Cu2S3Ti [Cmc2_1] by r2SCAN meta-GGA → ΔHf -0.88 eV per atom
Fr2H5Mn [I4mm] by r2SCAN meta-GGA → ΔHf -0.17 eV per atom
CNSiTi3 [P-3m1] by r2SCAN meta-GGA → ΔHf -1.22 eV per atom
O21S6Y2 [P-1] by r2SCAN meta-GGA → ΔHf -1.87 eV per atom
AuBa2PdSb2 [P-6m2] by r2SCAN+rVV10 → ΔHf -1.05 eV per atom
Bi2Pd8Sb [C2/m] by r2SCAN meta-GGA → ΔHf -0.29 eV per atom
La12Ni5Sn [Immm] by r2SCAN meta-GGA → ΔHf -0.31 eV per atom
Y12Fe6Sn [Im-3] by r2SCAN meta-GGA → ΔHf -0.04 eV per atom